DFT results

Formula, Space group, System, Functional, Result
Ni3GaTe2(0001) surface, P63/mmc, slab: large, r²SCAN, energy of adsorption of OH (r²SCAN meta-GGA) 1.50 eV; energy of adsorption of OOH (r²SCAN meta-GGA) 4.75 eV; r²SCAN relative adsorption energy ΔΔE_ads(OH − OOH) -3.24 eV
Ge3Se5F2, P21, -, HSE06+D3, E_f -0.82 eV per atom
Sb4(AsN2)(N3)11, P1, -, r2SCAN+rVV10, net magnetization 0.00 μB per atom
PdInSn(111) surface, Cmce, -, r²SCAN, vacuum work function 4.30 eV
In2SiB6O12, R-3, -, HSE, calculated direct band gap 4.71 eV; calculated band gap with SOC 4.54 eV
CsAl2SbTe2, P-4m2, -, HSE, calculated direct band gap 1.74 eV; calculated band gap with SOC 1.53 eV
SbAsTe3, C2/m, -, r2SCAN+rVV10, G-modulus 17 GPa; Young modulus 42 GPa
RbAuSn15Te15, P1, -, r²SCAN, bulk modulus 23 GPa
CuHgBeAlTe4, I-4, interstitial H atom, "r2SCAN, against HSE06's band edges", "donor transition level below the conduction band minimum 1.07 eV; deepest defect transition level, from the nearer of the VBM and CBM 0.75 eV; acceptor CTL w.r.t. VBM 0.75 eV; formation energy of interstitial H⁺ with the Fermi level at the valence band maximum 1.15 eV"
Li4BaZn, P-6m2, -, r²SCAN, volume per atom 25.8 A^3/atom
Zn2InNbN4, Pm, La dopant on a Zn site, the study of a defect in HSE06 (with r2SCAN+rVV10's lattice and size correction), acceptor transition level of the defect above the valence band maximum (HSE06) 1.62 eV; HSE06 depth of the defect's deepest level from the nearer band edge 0.56 eV; HSE06 depth of the La donor level below the CBM 0.56 eV
BeSiN2, Pmc21, -, r²SCAN, interband spacing to the next-higher band at the electron band edge 2.85 eV; closest approach in energy of the top valence band to the next lower band around the VBM 0.05 eV; smallest principal effective mass of holes 0.87 m_e; mh* along the heaviest direction 5.79 m_e; depth of the highest opposite-spin valence state below the valence band maximum 0.00 eV; energy separation to the next band at the valence band maximum 0.10 eV